{"compound": "cubic perovskite cesium germanium trichloride", "method": "an independent-particle absorption spectrum (r2SCAN+rVV10, shifted to HSE06's gap)", "maximum theoretical power conversion efficiency (PCE) of a solar absorber layer 100 nm thick [%]": 21.9, "optical anisotropy Δn (589 nm)": 0.000, "refractive index at 589 nm": 2.59, "theoretical energy of the absorption threshold above the fundamental gap [eV]": 0.02}
{"compound": "rubidium germanium bromide", "space_group": "#160", "method": "an independent-particle absorption spectrum (r2SCAN+rVV10, shifted to HSE06's gap)", "maximum theoretical power conversion efficiency (PCE) of a solar absorber layer 100 nm thick [%]": 20.5, "optical anisotropy Δn (589 nm)": 0.032, "refractive index at 589 nm": 2.64, "theoretical energy of the absorption threshold above the fundamental gap [eV]": 0.11}